Q: What does r²SCAN give for tetragonal Zn4WN4Te in I-4, no. 82?
A: The electronic permittivity by r2SCAN is 7.79.

Q: What does r2SCAN+rVV10 give for tetragonal Rb2MgSnS4 in I-42m, no. 121?
A: The energy of formation is -1.3 eV per atom.

Task: estimate the r²SCAN result for tetragonal TmRh2P2 in I4/mmm, no. 139.
Answer: bulk modulus 187 GPa

Task: estimate the r2SCAN+rVV10 result for triclinic Na7Cu2Ag2TlAs4 in P1, no. 1.
Answer: net moment 0.0 μB per atom

Task: estimate the r²SCAN result for a (011)-oriented triclinic NiAl6TiO12 surface in P-1, no. 2.
Answer: surface energy 1.8 J/m²

Task: estimate the r2SCAN+U+rVV10 result for monoclinic Cu9O10 in C2/m, no. 12 (remark: the magnetic order is undecided).
Answer: net moment 0.0 μB per atom

Task: estimate the r²SCAN result for a (001)-oriented monoclinic CdGe(SO4)2 surface in C2/m, no. 12.
Answer: surface energy 0.0 J/m²

Task: estimate the r2SCAN+U result for a (-111)-oriented triclinic Ti3O4 surface in P-1, no. 2 (on: cation) (remark: with the H2O split).
Answer: adsorption energy of H2O on a metal or metalloid ion -1.16 eV and adsorption energy of CO on a metal or metalloid ion less that of H2O 0.03 eV